First-principles data

At the HSE06 (partly with r²SCAN force constants) + T-matrix and Boltzmann transport level, a nickel interstitial in 3C-SiC (F-43m) (neutral, defect concentration 1 × 10²⁰ cm⁻³) (remark: the same calculation in r2SCAN missed its lab check; may not be converged in the phonon mesh) shows a lattice thermal conductivity suppression (1 − κL/κL,0) at 300 K of 55 % and an increase in thermal resistivity at 300 K of 2.2 m K/kW.

At the DFT-HSE06 level, an arsenic interstitial in tungstenite (WS2) (P63/mmc) (remark: a lower state may be missing; a charge may not be stable; this method missed its lab check) shows a highest stable charge q of 2 e.

According to scalar-relativistic r²SCAN, a neutral Na atom interacting with a second neutral Na atom in vacuum (lowest state found, referenced to the free atoms) (remark: not checked against measurements) has an interaction energy ΔE_int at 2.4 Å of -0.185 eV and an interaction energy ΔE_int at 2.6 Å of -0.400 eV.

At the PBEsol on r²SCAN+rVV10 geometries level, Sc-substituted rutile TiO2 (8-f.u. supercell, 2 Sc_Ti, 1 oxygen vacancy) (lowest arrangement found, (110) film clamped to the lattice of IrO2, space group Imm2, the ideal rutile cell's axes a ≤ b) (remark: not checked against measurements; for one orientation of the dopants) shows a site-averaged aa component of the O Born effective charge tensor of -2.69 e, an avg. O Born effective charge (BEC, bb component) of -2.69 e and a site-averaged BEC of O along c of -3.05 e.

At the DFT-r2SCAN level, the Σ9 (111)/(-1-15)[1-10] asymmetric tilt grain boundary in diamond-cubic Si (remark: not checked against measurements) shows an ideal work of separation of 2.58 J m⁻².

According to B2GP-PLYP-D3(BJ)//ωB97X-D3(BJ), dissociative electron attachment to gas-phase IrFCl2 yielding F⁻ and IrCl2 (remark: not checked against measurements) has a reaction threshold energy from thermochemistry at 0 K of -0.17 eV.

At the r²SCAN+rVV10//rev-vdW-DF2 level, the dissociation of adsorbed CCHCHCHC into adsorbed CCHCCHC and H on Ru(0001) (remark: not checked against measurements) shows an energy of reaction with all species adsorbed separately of 0.56 eV.

At the B2GP-PLYP-D3(BJ)//ωB97X-D3(BJ) level, the gas-phase dissociative ionization e⁻ + CuCp(N2) → CuCp + N2⁺ + 2 e⁻ (remark: not checked against measurements) shows a reaction threshold energy from thermochemistry at 0 K of 16.78 eV.

At the DFT-PBEsol level, the 4-formula-unit SrTiO3 perovskite supercell with 1 Zr substituted for Ti ((001) film, +2% epitaxial strain, P1 structure) (remark: not checked against measurements; for one orientation of the dopants) shows a lowest optical phonon frequency at q = 0 (20-atom cell, no non-analytic correction) of 57 cm⁻¹ and a frequency of the highest zone-center optical mode (20 atoms per cell, no LO/TO splitting) of 805 cm⁻¹.

At the rev-vdW-DF2 level, C2H4 adsorbed on the nitrogen-terminated (10-11) face of epsilon-phase TaN (remark: this method missed its lab check) shows an adsorption energy ΔE_ads (exothermic negative) of -2.06 eV and a formation energy ΔEf with respect to gaseous CH4 and H2 of 0.30 eV.

According to DFT-r2SCAN, an In atom (neighbours O at 2.05, 2.08, 2.20 and 2.29 Å; nearest metal In at 3.23 Å; 1.92 Å from the defect) with the most spin in its sphere at an O vacancy (charge +1; the missing O was bonded to 2 In and 1 Ga; nearest metals In at 1.9 Å, In at 2.1 Å, Ga at 2.3 Å, In at 3.3 Å and In at 3.7 Å) in amorphous mixed oxide of indium, gallium and zinc in the atomic proportions 3:1:2 (remark: a learned potential made the glass; it may ionize in a larger cell; this form is never the stable one in HSE06) has an integrated s spin density within the atom's PAW sphere of 0.053 electrons, a p-orbital spin population in the atom's PAW sphere of 0.053 electrons and a d-orbital spin population in the atom's PAW sphere of 0.014 electrons.

At the r²SCAN ΔSCF on r²SCAN+rVV10 geometries level, a C atom (bonded to H and 2 C; one of 2 alike) of intact adsorbed CoCp(CO)2 on clean TiN(100) (coverage 0.86 × 10¹⁴ cm⁻²) (remark: not checked against measurements; partly dissociated, with a bond stretched by over 18%) shows a core-level C 1s binding-energy shift (relative to C bonded to H, 2 C and Co in gaseous CoCp(CO)2, after adding the adsorbate-free surface's work function) of -4.18 eV, an initial-state part of the C 1s shift (relative to C bonded to H, 2 C and Co in gaseous CoCp(CO)2, after adding the adsorbate-free surface's work function) of -2.15 eV and a final-state (screening) part of the C 1s shift (relative to C bonded to H, 2 C and Co in gaseous CoCp(CO)2, after adding the adsorbate-free surface's work function) of -2.03 eV.